Computed values

1. MgIn$_2$SnAs$_4$ in No. 121, 0.5 GPa: HSE06 calculated band-gap energy 0.89 eV
2. LuZrTi$_2$P$_2$ in No. 107: r2SCAN+D3(BJ) near-Fermi-level density of states (DOS, window half-width ≈ 0.2 eV) 0.664 states/eV per atom
3. CuPd2Al4 in Cmmm: PET-OMat-S (machine-learned potential) (remark: without LO-TO splitting) maximum zone-center phonon frequency (no LO-TO splitting) 319 1/cm
4. Ti8PbGe3 in Imm2, at 2.5 GPa: r²SCAN wavenumber of the lowest-lying optical phonon at the Brillouin zone centre (negative if imaginary) 97.08 1/cm
5. Ge$_2$Si$_2$C in No. 160: PBEsol bulk modulus K 96 GPa
6. Pb$_6$S$_5$Se in No. 12: r²SCAN (remark: doubtful) electron effective mass m* 0.17 mₑ
7. ordered K$_{1.5}$Na$_{0.5}$N$_2$I in No. 8: HSE06 near-Fermi-level density of states (DOS, window half-width ≈ 0.2 eV) 0.344 states/eV per atom
8. TaAl3 in Pm-3m: vdW-DF3-opt2 (remark: without LO-TO splitting) maximum zone-center phonon frequency (no LO-TO splitting) 331 1/cm
9. V$_4$AuC$_2$P in No. 187: r²SCAN room-temperature resistivity 47.3 micro-ohm cm
10. RuPSe in No. 14, 9 GPa: r²SCAN cell volume per atom 15.6 Å3/atom
11. AgCuGa in No. 187: HSE06 Debye temperature derived from elastic moduli 270.5 K
12. ordered In$_{0.75}$Al$_{0.25}$P$_{0.5}$As$_{0.5}$ in No. 38, +1% strain applied along the [001] axis: PET-OMAD-S (machine-learned potential) (remark: without LO-TO splitting) maximum zone-center phonon frequency (no LO-TO splitting) 362 1/cm